Computed values

Cd2HgSeTe2 (Cm) was studied in r²SCAN+rVV10, where its formation energy from the elements equals -0.45 eV atom⁻¹.

Cs2S4Zn3 (Ibam) was studied in HSE, where its net magnetic moment μ equals 0.00 Bohr magnetons per atom.

MnNbO4 (P-1) was studied in HSE, where its calculated smallest direct band-gap energy Eg,dir equals 2.75 eV.

Within HSE, GaNO3Zn3 (P3m1) is found to have a calculated smallest direct band-gap energy Eg,dir of 2.37 eV and a calculated Eg^SOC of 2.36 eV.

A neutral N vacancy in Hf2AgN (P63/mmc) (N-rich) was studied in r²SCAN, where its E_form equals 4.43 eV.

Within r²SCAN+rVV10, Be4CdTe5 (I-4m2) is found to have a mass density of 5.28 g/cm3, an energy relative to the most stable decomposition products of 34 meV atom⁻¹ and an atomisation energy per atom of 3.36 eV atom⁻¹.

Within r²SCAN, the (110) surface of Ta3Ni4 (I4/mmm) (remark: on (110), next to Ta) is found to have an EFS(CH4 dissociation, adjacent fragments, r²SCAN) of -1.13 eV.

Within r²SCAN, the H interstitial (H_i) in HfNZr4 (C2/c) is found to have an E_bind (single H interstitial) of 0.86 eV, an effective volume of one added hydrogen atom of 3.0 Å³ and a change in total magnetization of the cell upon insertion of one H atom of 0.00 μ_B.

Within RPBE, a (110)-oriented surface of epsilon-dititanium nitride is found to have a DFT (RPBE) adsorption energy for O* of -2.984 eV.

S4SbSc5 (Immm) was studied in r²SCAN+rVV10, where its G equals 56 GPa and its modulus of elasticity in tension equals 140 GPa.

Within r²SCAN, Cu2Ni7 (P-31m) is found to have a V/N of 10.7 Å³ per atom.

La4Ge3 (I-43d) (face: (1 0 0)) was studied in a learned potential, on slabs that it relaxed and DFT didn't, where its area-weighted surface energy of the Wulff shape (MLIP-relaxed slabs, no DFT relaxation) equals 1.15 J/m2, its area fraction of the dominant facet family in the Wulff shape (MLIP-relaxed slabs, no DFT relaxation) equals 41 %, its equilibrium crystal shape (ECS) flatness (slabs relaxed by ML potential, not DFT) equals 1, its elongation of the equilibrium crystal shape from slabs relaxed with a machine-learned potential rather than DFT equals 1, its sphericity of the equilibrium crystal shape from slabs relaxed with a machine-learning potential rather than DFT equals 0.98 and its proportion of the equilibrium habit covered by {100} faces, based on MLP-relaxed slabs without DFT re-relaxation equals 12.7 %.

Within r²SCAN+rVV10, NdAgSn (P63mc) is found to have a bulk modulus B of 77 GPa.

Al8CuO28Si7 (P1) was studied in r²SCAN, where its mass density equals 3.26 g/cm3 and its atomisation energy per atom equals 6.19 eV atom⁻¹.

The (100) surface of CuNi2O4 (Fd-3m) was studied in r²SCAN, where its F adsorption energy (r2SCAN) equals 0.225 eV.

Within r²SCAN+rVV10, As5Ba2Rb (Cmc21) is found to have a mass density of 5.00 g/cm3, an energy relative to the most stable decomposition products of -11 meV atom⁻¹ and an atomisation energy per atom of 3.48 eV atom⁻¹.